Simulation summary

r2SCAN predicts that interstitial P in MgO [Fm-3m] (remark: the guest may have taken a host atom's site; this charge state isn't settled) has a P–Mg nearest-neighbour bond length for charge -3 of 2.27 Å.